{"compound": "NaSnF2I", "space_group": "P21/m", "method": "HSE06 hybrid DFT", "calculated electronic band gap [eV]": 3.71}
{"compound": "ZrMoW", "space_group": "Imma", "method": "PET-OMAD-S (machine-learned potential)", "formation energy [eV per atom]": -0.13}
{"compound": "In3Al2Sb3As2", "space_group": "Cm", "system": "at p = 1 GPa", "method": "SevenNet-0+D3(BJ) (machine-learned potential)", "cell volume per atom [Å³/atom]": 29.1}
{"compound": "Mg4HfTiO8", "space_group": "P-1", "method": "MACE-MPA-0 (machine-learned potential)", "isotropic shear modulus μ (Hill approximation) [GPa]": 62.81, "Young's modulus (Voigt–Reuss–Hill average) [GPa]": 162.9, "Poisson's ratio (Voigt–Reuss–Hill average)": 0.297, "polycrystalline P-wave velocity [km s⁻¹]": 7.152, "polycrystalline transverse sound velocity [km s⁻¹]": 3.846, "Debye characteristic temperature from elastic data [K]": 549.2}
{"compound": "Sc5In4Ge", "space_group": "P4/mmm", "system": "+1.5% biaxial strain in the (110) plane", "method": "PET-OMat-S (machine-learned potential)", "cell volume per atom [Å³/atom]": 22.2}
{"compound": "Pb5HgSe6", "space_group": "C2/m", "system": "+1.5% biaxial strain in the (001) plane", "method": "r2SCAN meta-GGA", "cell volume per atom [Å³/atom]": 28.9}
{"compound": "MnGa2BiO8", "space_group": "Cmmm", "system": "on the lattice of MnGa2SbO8", "method": "TM", "near-Fermi-level density of states (DOS, window half-width ≈ 0.4 eV) [states/eV per atom]": 0.223, "electron spin polarization in an energy window around EF [%]": 78.59, "highest spin moment of any atom [Bohr magnetons]": 2.268}
{"compound": "Ni3AgInBi", "space_group": "P-6m2", "method": "OFR2", "near-Fermi-level density of states (DOS, window half-width ≈ 0.2 eV) [states/eV per atom]": 0.576}
{"compound": "HfZrNbN3", "space_group": "P3m1", "method": "DFT (PBEsol)", "cell volume per atom [Å³/atom]": 11.2}
{"compound": "RuZn", "space_group": "Pm-3m", "method": "MS-PBEl", "near-Fermi-level density of states (DOS, window half-width ≈ 0.2 eV) [states/eV per atom]": 0.793, "average Fermi velocity [10⁵ m/s]": 5.202, "electron spin polarization in an energy window around EF [%]": -44.75, "highest spin moment of any atom [Bohr magnetons]": 0.964}
{"compound": "InGa2B2Bi5", "space_group": "R3m", "system": "+3.6% (0001) biaxial strain, out-of-plane dimension fixed", "method": "vdW-DF", "near-Fermi-level density of states (DOS, window half-width ≈ 0.2 eV) [states/eV per atom]": 0.200}
{"compound": "LiIBr2", "space_group": "R-3m", "method": "DFT (PBEsol)", "cell volume per atom [Å³/atom]": 30.3}
{"compound": "Sr2MnWO6", "space_group": "P21/c", "system": "+2.4% biaxial strain in the (100) plane, other dimensions held", "method": "CHGNet 0.3.0 (machine-learned potential)", "remark": "not the ground state", "total energy per atom referenced to zero strain [meV per atom]": 10.59, "average in-plane stress (tensile positive) [GPa]": 5.094}
{"compound": "BaAl2ZrO6", "space_group": "P21/c", "system": "under biaxial strain of +2.4% in the (001) plane", "method": "mBJ", "calculated electronic band gap [eV]": 5.23}
{"compound": "Fe2CoGe", "space_group": "F-43m", "method": "MS-B86bl", "remark": "doubtful: it includes the strain energy of another functional's geometry", "formation energy [eV per atom]": -0.25}
{"compound": "HfPdNiAl", "space_group": "P-3m1", "method": "LDA (VWN)", "near-Fermi-level density of states (DOS, window half-width ≈ 0.2 eV) [states/eV per atom]": 0.556}
{"compound": "B20 manganese monosilicide", "space_group": "P213", "system": "+1.5% uniaxial strain parallel to [001]", "method": "r2SCAN meta-GGA", "magnetic moment per atom [μB/atom]": 1.04, "experimental value": "unstrained MnSi (P213): saturation moment per atom = 0.2 μB (below Curie temperature)"}
{"compound": "Ba2MgF6", "space_group": "I4/mmm", "method": "PET-MAD-S 1.6 (machine-learned potential)", "formation energy [eV per atom]": -4.11}
{"compound": "LiLuNiSi", "space_group": "F-43m", "method": "HSE06 hybrid DFT", "cell volume per atom [Å³/atom]": 14.3}
{"compound": "Ta2IrNi8", "space_group": "C2/m", "system": "under biaxial strain of +1.5% in the (001) plane", "method": "r2SCAN+rVV10", "calculated electronic band gap [eV]": 0.00}
{"compound": "H8Zn3P2O12", "space_group": "P21/c", "method": "AK13", "average high-frequency dielectric constant": 2.534, "zero-frequency electronic refractive index (directional average)": 1.592, "experimental value": "H8Zn3P2O12 (hopeite, Pnma): refractive index = 1.582"}
{"compound": "PbBeSTe", "space_group": "I-4m2", "method": "SevenNet-l3i5 (machine-learned potential)", "cell volume per atom [Å³/atom]": 25.0}
{"compound": "Mo4Mn5CrNi2", "space_group": "C2/m", "method": "DFT-LDA", "near-Fermi-level density of states (DOS, window half-width ≈ 0.4 eV) [states/eV per atom]": 1.010}
{"compound": "HfRuGe", "space_group": "Pnma", "system": "under biaxial strain of -1% in the (100) plane", "method": "optB88-vdW", "calculated electronic band gap [eV]": 0.00}